Simulation summary

According to r²SCAN, the Zr-Rh-Bi compound Zr4RhBi2 (space group I4/mcm) has a volume per atom of 23.9 Å³/atom.